* fluorinated (1̄11) facet of m-HfO₂ carrying 18.3 F per square nanometre, ligand transfer F* + PCl3 → Cl* + PFCl2, which hands Cl to a top Hf atom (originally bonded to 5 F and 3 O), 1.31 nm² surface cell: r²SCAN+rVV10 (remark: the starting site has a lower form; the surface is metastable, as it has a lower form) Cl-Hf distance at the transition state (a bond that the reaction forms) 2.70 Å, P-F distance at the transition state (a bond that the reaction forms) 2.12 Å, P-Cl distance at the transition state (a bond that the reaction breaks) 2.53 Å, F-Hf distance at the transition state (a bond that the reaction breaks) 2.04 Å, lower bound on the transition state's imaginary frequency 117 cm-1